DFT results

1. carborundum (SiC) [Cmc2₁]: HSE06 hybrid DFT calculated least direct gap 3.79 eV [measured: SiC (3C, F-43m): smallest direct gap 6.0 eV (298 K)]